Compound; Symmetry; Theory; Result
GeVTe6; C2/m; r2SCAN+rVV10; max. atomic-sphere spin moment ms 1.42 μB
Sr5Ge2Bi2; Cmce; r2SCAN+rVV10; "max. atomic-sphere spin moment ms 0.15 μB; energy of the lowest competing magnetic order relative to the lowest altermagnetic order -6.7 meV per magnetic atom"
Cs2ReBr2Cl4; I4/mmm; r2SCAN+rVV10; max. atomic-sphere spin moment ms 1.83 μB
Y2CoNi; Amm2; r2SCAN meta-GGA; max. atomic-sphere spin moment ms 1.52 μB